## Ag₂HgGeSSe₃ in Cm, No. 8
AM05 results
E_form: -0.19 eV/atom

## ordered Ga₀.₅Al₀.₅Te₀.₁₂₅Se₀.₈₇₅ in P3m1, No. 156, uniaxial ε_[11-20] = +2%, ε⊥ = 0
r²SCAN+D3(BJ) results
remark: without LO-TO splitting
top zone-centre optical mode: 454 1/cm

## ordered Cd₀.₂₅Zn₀.₇₅Te₀.₅Se₀.₅ in Amm2, No. 38
vdW-DF3-opt1 results
cell volume per atom: 26.8 Å^3/atom

## NaLi₂BrI₂ in I4/mmm, No. 139, at p = 1 GPa
DFT (r2SCAN) results
frequency of the lowest Γ-point optical mode (negative values denote imaginary frequencies): 50.19 1/cm
one-third of the trace of the high-frequency dielectric tensor: 3.492
long-wavelength refractive index n∞ averaged over polarisation directions: 1.869
birefringence n∥ − n⊥ relative to the optic axis: -0.019

## Ti₂ZrVGe₂ in P-4m2, No. 115, -1% (001) biaxial strain
HSEsol results
cell volume per atom: 16.1 Å^3/atom

## Cs₂SrSn₂Se₃S in Cm, No. 8
PET-MAD-S 1.6 (machine-learned potential) results
bulk modulus K: 21 GPa

## Ag₃AuAl₄ in P4/mmm, No. 123
DFT-PBEsol results
frequency of the lowest Γ-point optical mode (negative values denote imaginary frequencies): 43.28 1/cm

## ordered Hf₀.₅Ti₀.₅SiS₄ in I-4m2, No. 119
DFT (r2SCAN) results
cell volume per atom: 20.1 Å^3/atom